Simulation summary

| crystal | case | theory | minimum Ta–Cl bond length [angstrom] | longest Ta-Cl bond distance [angstrom] | Ta(adsorbate)-F(surface) bond distance [angstrom] | vertical distance above the highest heavy atom of the adsorbate-free surface [angstrom] |
|---|---|---|---|---|---|---|
| F-covered Si(100)-p(2×1) with all dimers doubly occupied (one F per dimer Si) | Ta atom (bonded to 5 Cl, and to F of the surface) of intact adsorbed TaCl5, coverage = 0.85/nm2 | r²SCAN+rVV10 | 2.23 | 2.37 | 2.29 | 1.6 |